First-principles data

monoclinic (P21/c) Hf0.5Zr0.5O2 with Sc on 6.25% of the cation sites and compensating vacancies on 1.56% of the O sites (clamped to the polar phase's (111) plane at -2% biaxial strain, in its own lowest orientation, one quasi-random Hf15Zr15Sc2O63 cell) was studied in PBEsol (remark: not checked against measurements; the monoclinic phase is strongly distorted), where its relative energy (polar Pca2_1 film = 0) equals -1.6 meV per formula unit. Within r²SCAN, an O atom (bonded to 3 In and 1 Ga; 3.92 Å from the defect) at interstitial H (charge +1; as a hydroxyl; nearest metals Ga at 2.5 Å, Ga at 2.7 Å, In at 2.7 Å, In at 2.7 Å and Ga at 2.8 Å) in a-InGaO (In:Ga = 1:1) (remark: not checked against measurements; a learned potential made the glass; without the cell's charged background, about 0.2 eV higher per unit of positive charge; with the core hole its sign may differ) is found to have an initial-state O 1s core-level binding energy shift relative to the O average in the defect-free film of -0.49 eV and an initial-state ΔBE(O 1s) vs. the same atom without the defect of 0.17 eV. Within LAK with a full core hole on r2SCAN geometries, an O atom (of a hydroxyl; neighbours Ga at 1.84 Å (which has 4 O), In at 2.12 Å (5 O); H at 1.042 Å; 1.04 Å from the defect) at interstitial H (charge +1; as a hydroxyl; nearest metals Ga at 2.3 Å, In at 2.7 Å, In at 2.8 Å, Ga at 2.8 Å and In at 3.0 Å) in amorphous-phase InGaZnO4 (1 eV broadening, energy scale calibrated to ZnO's measured peak) (remark: such values missed their lab check; a learned potential made the glass) is found to have an O K-edge absorption onset at a cross section of 0.25 Mb of 533.17 eV, an O K-edge XAS intensity-weighted average energy (IWAE, 528–548 eV) of 539.63 eV, a 1st peak energy in O K-XANES (of 2 peaks) of 535.4 eV and an O K-edge absorption peak energy (2nd of 2 peaks) of 540.4 eV. Within LAK on r2SCAN geometries, a Ga atom (neighbours O at 1.80, 1.85 and 1.89 Å; nearest metal Zn at 2.73 Å; 2.25 Å from the defect) with the most spin in its sphere at an O vacancy holding one H (charge 0; as H on metal; the missing O was bonded to 2 In, 1 Ga and 1 Zn; nearest metals Zn at 2.1 Å, In at 2.2 Å, In at 2.2 Å, Ga at 2.2 Å and Zn at 3.4 Å) in amorphous In-Ga-Zn oxide (In:Ga:Zn = 2:1:3) (remark: not checked against measurements; a learned potential made the glass; the isotropic part lacks core polarization; this form is never the stable one in HSE06) is found to have a ⁶⁹Ga Fermi-contact hyperfine constant of 1010 MHz, a smallest-magnitude ⁶⁹Ga A-tensor principal value of 944 MHz, a ⁶⁹Ga hyperfine principal value (intermediate in magnitude) of 947 MHz and a ⁶⁹Ga hyperfine coupling A_zz (largest-magnitude principal value) of 1137 MHz. Within PBE0-D3(BJ)//ωB97X-D3(BJ), the gas-phase dissociative electron attachment e⁻ + Al(hfac) → Al⁻ + hfac (hfac: hexafluoroacetylacetonato) (remark: not checked against measurements) is found to have a 0 K thermochemical threshold energy of 4.67 eV. A Ta substitutional on B in Al7BN8 (Cm, No. 8) (an ordered alloy) was studied in DD-RSH-CAM (remark: spin-orbit coupling matters here, and is left out; less sure for a partly filled d or f shell; a charge may not be stable; the carriers may be the host's own), where its acceptor level (0/1−) above E_v equals 5.33 eV, its acceptor level (0/1−) below E_c equals 0.59 eV, its double acceptor level (1−/2−) above E_v equals 5.54 eV, its double acceptor level (1−/2−) below E_c equals 0.37 eV, its transition level (2−/4−) above E_v equals 5.88 eV and its transition level (2−/4−) below E_c equals 0.04 eV. An O atom (bonded to 2 Si at 1.63 to 1.64 Å with an angle of 138°; 2.7 Å from the defect's centre; 3.7 Å into the amorphous SiO2 from the interface) at interstitial C (charge 0; 4.7 Å into the amorphous SiO2 from the interface) in a stack of SiO2 on 4H-SiC(11-20) was studied in HSE06 ΔSCF (remark: atoms' shifts narrowly missed their lab check; one small model of the interface), where its XPS binding-energy shift of O 1s from the same atom's defect-free value equals -0.14 eV. Within r2SCAN-D4/SMD//B3LYP-D4, silicon–hydrogen bond hydrolysis by liquid water for silicon modeled as a SiH2(SiH3)-H cluster (3 further explicit waters, in pure water, an alternative to the lowest path found, associative path) (remark: this method missed its lab check) is found to have a largest free energy barrier at 25 °C measured from the reactants or any preceding minimum of 112.0 kJ mol⁻¹. (3-aminopropyl)triethoxysilane adsorbed on Si0.5Ge0.5(100)-(2×1), with one H on each dimer atom (coverage 0.41 per nm², intact) was studied in RPBE-D3//r2SCAN+rVV10 (remark: not checked against measurements; one random arrangement of the alloy), where its adsorption energy E_ads (negative = exothermic) equals -0.64 eV. A Ga substitutional on Si in α-Si3N4 (on the 6c site with 4 N neighbours at a mean 1.73 Å) was studied in r²SCAN, where its no. of unpaired electrons for defect charge 0 equals 1 and its no. of unpaired electrons for defect charge -1 equals 0.0. A Ga substitutional on Ti in rutile (TiO2) (charge +1, spin 1, about Cs symmetry, nucleus: O with 3 Ti at 1.92 to 2.02 Å, 2.75 Å from the atom with the most spin, mean of 4 alike) was studied in HSE06, where its principal component of A(¹⁷O) with the smallest absolute value equals 0.17 MHz, its oxygen-17 hyperfine interaction tensor eigenvalue with the middle absolute value equals 0.22 MHz, its largest-magnitude principal value of the ¹⁷O hyperfine tensor equals -5.43 MHz and its core spin-polarisation contribution to A_iso(¹⁷O) equals 1.47 MHz. Within CCSD(T)//ωB97X-D3(BJ), gaseous Mo(CO)2(N2) (name: dicarbonyl(dinitrogen)molybdenum) (remark: not checked against measurements; a large triples correction; a ground state's spin is unsure) is found to have an adiabatic IE of 7.48 eV. adsorbed O2 on Rh(111) was studied in rev-vdW-DF2 (remark: this method missed its lab check on binding energies; some starts fell apart, so it may be short-lived), where its adsorption Gibbs free energy ΔG_ads(T, p) at T = 200 °C and p = 10 Pa, harmonic approximation equals -0.48 eV, its adsorption Gibbs free energy ΔG_ads(T, p) at T = 300 °C and p = 10 Pa, harmonic approximation equals -0.23 eV and its adsorption Gibbs free energy ΔG_ads(T, p) at T = 400 °C and p = 10 Pa, harmonic approximation equals 0.02 eV. The reaction O-H* + MoO2Cl2 → O-MoO2Cl* + HCl at a full inhibitor layer of tris(dimethylamino)(methyl)silane (bound by SiMe(NMe2)3 + H* → SiC5H15N2* + C2H7N; 1.8 per nm²) on amorphous Al2O3 with 7.2 OH/nm² (1.11 nm² cell, gas at 10 Pa) was studied in transition-state theory on optB88-vdW//r2SCAN+rVV10 (remark: not checked against measurements; one patch of a glass that a learned potential made; other bonds change too; the slab has a lower form; with estimated vibrations), where its lg(r_net / s⁻¹) per site, competing pathways excluded, T = 250 °C equals 0.1, its lg(r_net / s⁻¹) per site, competing pathways excluded, T = 400 °C equals -0.1 and its lg(r_net / s⁻¹) per site, competing pathways excluded, T = 550 °C equals -0.3. MoO2Cl2 adsorbed on a full inhibitor layer of acetic acid (bound by AcOH + OH* → C2H3O2* + H2O; 3.4 per nm²) on amorphous SiO2 with 4.1 OH per nm² (1.45 nm² cell) was studied in transition-state theory on optB88-vdW//r2SCAN+rVV10 (remark: not checked against measurements; one patch of a glass that a learned potential made; the slab has a lower form; with estimated vibrations), where its Arrhenius activation energy for molecular desorption (400 °C) equals 0.79 eV, its log10 k_des (k_des in s⁻¹) for desorption of the intact molecule at 250 °C equals 10.2, its log10 k_des (k_des in s⁻¹) for desorption of the intact molecule at 400 °C equals 11.9 and its log10 k_des (k_des in s⁻¹) for desorption of the intact molecule at 550 °C equals 13.0. Within r2SCAN-D4//ωB97X-D3(BJ), the gas-phase reaction between RuOF4 and NH3 yielding the addition product Ru(NH2)(OH)F4 (remark: not checked against measurements; spin-contaminated) is found to have a ΔH of reaction at 298 K of -44.8 kJ mol⁻¹. the reaction SnClI2(g) + e⁻ → SnI2(g) + Cl⁻(g) was studied in PBE0-D3(BJ)//ωB97X-D3(BJ) (remark: not checked against measurements), where its 0 K thermochemical threshold energy equals -1.35 eV. Within r2SCAN on r2SCAN+rVV10 geometries, intact adsorbed MeCHO on bare TiN(100) (coverage 0.86 per nm²) is found to have a work function after adsorption of 3.26 eV. A Zn atom (bonded to 5 O at 1.98 to 2.40 Å) in amorphous In-Zn oxide (In:Zn = 1:3) (defect-free, quenched sample 2) was studied in r²SCAN (remark: such values missed their lab check; a learned potential made the glass), where its ⁶⁷Zn NQCC (C_Q) equals 19.1 MHz and its electric field gradient asymmetry parameter equals 0.46. gaseous ClO2 (name: chlorine dioxide) was studied in ωB97X-D3(BJ), where its distance from central Cl to ligand O equals 1.462 Å and its oxygen–chlorine–oxygen angle equals 116 deg. Within r²SCAN, Zr on Al's site in YAG (Y3Al5O12) (Ia-3d) (on the 16a site with 6 O neighbours at a mean 1.92 Å) is found to have a no. of unpaired electrons for defect charge +1 of 0.0 and a no. of unpaired electrons for defect charge 0 of 1. Within r2SCAN+rVV10//rev-vdW-DF2, adsorbed atomic Br on Si-terminated, (112)-oriented tetragonal MoSi2 predosed with O to a coverage of 12.1 × 10¹⁴ atoms/cm² (1.24 nm² cell) (remark: the same calculation in rev-vdW-DF2 missed its lab check on clean surfaces; the surface itself rearranges; the layer has a lower arrangement that the search missed; may include a further rebuilding of the surface) is found to have an E_ads (negative if bound) of -2.87 eV and a change in adsorbate binding energy from the clean surface (positive = weakened, negative = strengthened) of 0.49 eV. The reaction O-H* + HfI4 → O-HfI3* + HI at a full inhibitor layer of aniline (bound by aniline + OH* → C6H6N* + H2O; 4.2 per nm²), less one molecule per cell, on amorphous HfO2 with 6.7 OH/nm² (1.19 nm² cell) was studied in HSE06-D3(BJ)//r2SCAN+rVV10 (remark: not checked against measurements; one patch of a glass that a learned potential made), where its apparent barrier (transition state vs. separated reactants) equals -0.33 eV, its reaction barrier from the adsorbed state equals 0.77 eV, its change in transition-state energy due to the inhibitor (inhibited − uninhibited, most favorable site on each) equals 2.28 eV, its ΔE, separated reactants → adsorbed products equals -1.04 eV and its overall reaction energy, separated reactants to separated products equals -1.54 eV. Within r2SCAN+rVV10, the etch step (*Ge)2(*GeF)SiF + HF(g) → (*Ge)(*GeF)SiF2 + *GeH (HF breaking the Si-Ge back bond; Ge in place of three of the site's Si neighbours) on (100) silicon with a 2×1 dimer reconstruction and every dimer atom singly F-terminated (1.18 nm² cell) is found to have a μ_⊥(TS) − μ_⊥(initial surface) per cell, positive toward the vacuum of 0.07 e Å, a Hirshfeld (stockholder) charge of the reacting germanium atom in the activated complex of -0.07 e, a Hirshfeld (stockholder) charge of the reacting silicon atom in the activated complex of 0.27 e, a Hirshfeld (stockholder) charge of the reacting fluorine atom in the activated complex of -0.05 e, a Hirshfeld (stockholder) charge of the reacting hydrogen atom in the activated complex of 0.10 e and a change in outward dipole moment per cell from the initial surface to the adsorbed products of -0.02 e Å. A Ga atom (bonded to 4 O; 2.38 Å from the defect) at interstitial H (charge -1; as a hydroxyl; nearest metals Ga at 2.4 Å, In at 2.6 Å, Ga at 2.6 Å, In at 3.0 Å and Zn at 3.1 Å) in non-crystalline In–Ga–Zn oxide with [In]:[Ga]:[Zn] = 2:3:1 was studied in HSE06 on r2SCAN geometries (remark: such values missed their lab check; a learned potential made the glass; metals trap two of the electrons, and in HSE06 such forms are almost never as stable as charge +1), where its ⁷¹Ga quadrupolar coupling constant C_Q equals 22.0 MHz. Within PBEsol ΔSCF on r2SCAN+rVV10 geometries, a surface Ir atom (bonded to 9 Ir, and to C of the adsorbate; 1.2 Å below the adsorbate-free surface's top heavy atom) beside intact adsorbed hexafluoroacetylacetone (enol) on Ir(111)-(2×2)-O (θ = 1/4, fcc sites) (coverage 0.98 per nm²) (remark: its lab check passed, but had no case like this; a bond of the surface opens) is found to have an Ir 4f7/2 BE (vs. E_F, one-point calibration to experiment) of 60.68 eV and a ΔE_B(Ir 4f7/2) relative to the substrate line of -0.12 eV. The reaction Mo(CO)6 → Mo(CO)5* + CO* at a full inhibitor layer of iodoethane (bound by EtI → C2H4* + I* + ½ H2; 2.7 per nm²) on clean W(110) (1.48 nm² cell, gas at 10 Pa) was studied in transition-state theory on r2SCAN+rVV10 (remark: not checked against measurements; from a constrained structure, not a true saddle; the inhibitors move aside, over an unknown barrier; the top may be a constrained point on the way into the layer; with estimated vibrations), where its Arrhenius activation energy of the surface reaction starting from the adsorbed state at 250 °C equals 0.41 eV, its log10 of the first-order pre-exponential factor for reaction of the adsorbed species in s⁻¹ at 250 °C equals 10.0, its log10 of the rate constant from the adsorbed state in s⁻¹ at 250 °C equals 6.0, its log10(k_rev/s⁻¹) at 250 °C equals 0.6 and its log10 of the site-normalised forward rate (s⁻¹) at 250 °C, reverse step neglected equals -2.9. gaseous GaBr3(py) (name: tribromo(pyridine)gallium) was studied in ωB97X-D3(BJ), where its distance from central Ga to ligand Br equals 2.298 Å, its Ga–N distance equals 2.041 Å, its Br-Ga-Br bond angle (min.) equals 114 deg, its max. bond angle Br-Ga-Br equals 116 deg, its θ_min(Br–Ga–N) equals 102 deg and its widest angle at gallium between Ga–Br and Ga–N bonds equals 104 deg. Within r2SCAN+rVV10, the reaction Si-O + H2 → Si-H + H-O of one molecule with one Si-O bond in amorphous organosilicate dielectric (SiCOH) averaging 0.33 methyl groups per silicon atom (simulated as Si30C10O55H30) (at one 1.6 Å bond picked as typical, with the attacked Si bonded to 4 O, and the leaving O to 2 Si at an angle of 164° to the bond, with the molecule beside it, before it reacts) (remark: the glass is a bond-switching model) is found to have a QTAIM charge of the attacked Si center of 3.28 e, a leaving O Bader charge of -1.64 e, a Bader charge of the molecule's attacking hydrogen of -0.01 e and a net atomic charge of the transferred H from Bader analysis of 0.01 e. Within PBE0-D3(BJ), gaseous WOF4(thf) (thf: tetrahydrofuran) is found to have a shortest centre–ligand W–O bond length of 1.673 Å, a r_max(W–O), central atom to ligand of 2.311 Å, a distance from the central W to the ligand F atom of 1.860 Å, a q_IAO of the central W of 2.25 e and a Bader partial charge on the W centre of 3.32 e. gaseous GaH2(OEt)⁻ (doublet, anion of: ethoxodihydridogallium) was studied in ωB97X-D3(BJ), where its Hirshfeld ρ_spin(OEt) equals 0.09. atomic H adsorbed on Ru(0001) precovered with 7.5 H per nm² (1.59 nm² cell) was studied in RPBE//rev-vdW-DF2 (remark: the same calculation in rev-vdW-DF2 missed its lab check on clean surfaces; the clean surface's cell may differ in width), where its change in adsorbate binding energy from the clean surface (positive = weakened, negative = strengthened) equals 0.07 eV.